## an O vacancy with added H near the interface of Al2O3 on As-terminated GaAs(001), 1.8 Å into the amorphous Al2O3 from interface 1, the upper As-terminated (001) face of GaAs against Al2O3
TASK results
remark: one site in one model; a metastable level in HSE06; its depth differs with its charge; the same calculation in HSE06 missed its lab check
ε(+1/0) − E_VBM, GaAs: 0.98 eV

## near-interface Ga vacancy, HfO₂ on (110) GaAs, 1.1 Å into the GaAs from interface 2, the lower (110) face of GaAs against HfO2, at a site bonded to 3 As + 1 O
HSE results
remark: one site in one model; one charge is only metastable; the defect moves or rebonds away from this site; this method missed its lab check
ε(+1/0) − E_VBM, GaAs: -0.05 eV
trap level (+1/0) below EC of GaAs: 1.30 eV
(+1/0) charge transition level above the VBM of amorphous HfO₂: 3.06 eV
Ec − E(+1/0), amorphous HfO₂: 2.49 eV